Simulation summary

Mn3B4 [Immm] | r2SCAN | calculated band-gap energy 0.00 eV; vs expt.: band gap = 0 eV (metallic, no gap)
AlLa₃Mg, (001) slab, approximately 11 Å in thickness, {110}-oriented in the parent tetragonal frame, lutetium in place of the outermost lanthanum | WC | workfunction 2.97 eV
discandium carbide(10-10) surface [P-3m1, #164], film thickness 11.4 Å | LDA | N(E) within ~0.2 eV of E_F 1.086 states/eV per atom
CsTlCu2Cl4 [I222], (010) surface, 11.9 Å film | r2SCAN | ionization potential (IP) 5.39 eV
ordered In₀.₄Ga₀.₂Al₀.₄N [I-4m2, #119], neutral aluminum on the indium site, 50-atom supercell, elemental reference states | WC (remark: doubtful: it includes the strain energy of another functional's geometry) | defect formation enthalpy ΔH_f -3.14 eV
LiBaBiI6 [P312] | r2SCAN | heat of formation -1.36 eV per atom
ordered MoS₀.₅SeTe₀.₅ [Cm, #8], bismuth substituting for tellurium (site 2 of 2), 1/4 substitution | rVV10 | substitution energy E_sub 1.29 eV
IrSr₂O₃ [Immm, #71] | vdW-DF-cx | mean atomic volume 15.0 Å³/atom